Simulation summary

1. V adatom on a free-standing 1H-WSe2 monolayer containing a single top-layer Se vacancy, adsorption from the upper side, relaxed: r²SCAN+rVV10 (remark: this method missed its lab check) height above the sheet's mid-plane 1.89 Å
2. Cr/GaS monolayer with one upper-face S monovacancy (one Cr atom, no substrate), activated state for permeation through the membrane: r²SCAN+rVV10 height above the sheet's mid-plane -2.57 Å, Bader charge of Cr 0.92 e, Hirshfeld moment of Cr 3.57 μB, net spin moment 4 μB, shortest Cr-S distance 2.23 Å, shortest Cr-Ga distance 2.54 Å